DFT results

crystal & symmetry & case & theory & remark & result \\
\hline
NiCu5 & Cmmm & at 5 GPa & DFT (PBEsol) & - & density of states within about 0.2 eV of the Fermi level 0.377 states/eV per atom \\
InAl3N3Sb & Cm & - & OFR2 & - & density of states within about 0.2 eV of the Fermi level 0.232 states/eV per atom \\
SnHfMoS$_{6}$ (tin hafnium molybdenum sulfide) & P3m1 & at p = 6 GPa & rev-vdW-DF2 & - & density of states within about 0.2 eV of the Fermi level 0.204 states/eV per atom \\
intermetallic SrAu$_{5}$Zn & I$\bar{4}$m2 & - & BLYP & doubtful: the k-mesh, or the interpolation on it, may be too coarse & density of states within about 0.2 eV of the Fermi level 0.346 states/eV per atom \\
Hf3SSeTe4 & P3m1, trigonal & -0.8% (0001) biaxial strain & rev-vdW-DF2 & - & density of states within about 0.2 eV of the Fermi level 0.264 states/eV per atom; energy relative to the unstrained cell 1.055 meV/atom; mean in-plane stress, positive in tension -0.767 GPa \\
intermetallic PdCo$_{2}$Sn$_{4}$ & C2/m & - & r2SCAN meta-GGA & - & density of states within about 0.2 eV of the Fermi level 0.590 states/eV per atom \\
SCOC (Sr$_{2}$CuO$_{2}$Cl$_{2}$) & I4/mmm & in the unit cell of Ca$_{2}$CuO$_{2}$Cl$_{2}$ & WC & - & density of states within about 0.2 eV of the Fermi level 0.112 states/eV per atom \\
MgIrZn$_{2}$O$_{6}$ (magnesium iridium zinc oxide) & R3 & at p = 5 GPa & MN15-L & - & density of states within about 0.2 eV of the Fermi level 0.600 states/eV per atom \\
intermetallic Fe$_{6}$Co$_{2}$MnNi & P4mm & - & DFT (PBEsol) & - & density of states within about 0.2 eV of the Fermi level 1.016 states/eV per atom; spin polarisation near the Fermi level -19.23 %; largest spin moment on one atom 2.752 μB \\
intermetallic ZrCoNiZn & F222 & (110) in-plane biaxial strain of +1.5% & DFT (PBEsol) & doubtful: it relaxed to a cell whose proportions differ from the given one's by over 8% & density of states within about 0.2 eV of the Fermi level 0.717 states/eV per atom; mean Fermi velocity 3.312 10⁵ m/s; energy relative to the unstrained cell 1.167 meV/atom; mean in-plane stress, positive in tension 1.651 GPa \\
Zr2NbB4 & Immm & - & MS-B86bl & - & density of states within about 0.2 eV of the Fermi level 0.373 states/eV per atom \\
AlBPSb & Pm & - & N12 & doubtful: the k-mesh, or the interpolation on it, may be too coarse & density of states within about 0.2 eV of the Fermi level 0.123 states/eV per atom \\
Pt$_{3}$TeSe$_{3}$S$_{2}$ & Cm & (010) in-plane biaxial strain of -4.5%, no out-of-plane cell relaxation & HSE06 hybrid DFT & - & density of states within about 0.2 eV of the Fermi level 0.097 states/eV per atom \\
intermetallic NiPd$_{2}$Sn$_{4}$ & Cm & (010) in-plane biaxial strain of -4.5% & BEEF-vdW & - & density of states within about 0.2 eV of the Fermi level 0.392 states/eV per atom \\
LaDyCu$_{2}$Si$_{2}$ (lanthanum dysprosium copper silicide) & P$\bar{3}$m1 & - & HSE06 hybrid DFT & doubtful & density of states within about 0.2 eV of the Fermi level 0.736 states/eV per atom \\
Cd$_{3}$Y$_{3}$AgCuZn & P$\bar{6}$ & - & DFT (PBEsol) & - & density of states within about 0.2 eV of the Fermi level 0.752 states/eV per atom \\